A Zn atom (bonded to 4 O; 3.59 Å from the defect) at interstitial H (charge -1; as H on metal; nearest metals Ga at 1.6 Å, Zn at 1.7 Å, In at 2.9 Å, Zn at 3.0 Å and Zn at 3.5 Å) in amorphous InGaZnO4 (a-InGaZnO4) was studied in LAK on r2SCAN geometries (remark: such values missed their lab check; a learned potential made the glass; usually not the lowest form at this charge; includes a lasting rearrangement of the glass), where its ⁶⁷Zn C_Q equals 28.0 MHz.
One Xe atom in amorphous SiO2 was studied in transition-state theory on r2SCAN+rVV10 (remark: not checked against measurements; a learned potential made the glass; uncertain by an order of magnitude or more; a real film may be far more permeable), where its log10 permeability in mol/(m s Pa) at 25 °C (dilute-gas limit, median of 5 cells) equals -56.1, its log10 permeability in mol/(m s Pa) at 200 °C (dilute-gas limit, median of 5 cells) equals -40.8, its log10 permeability in mol/(m s Pa) at 400 °C (dilute-gas limit, median of 5 cells) equals -33.0 and its log10 permeability in mol/(m s Pa) at 900 °C (dilute-gas limit, median of 5 cells) equals -25.1.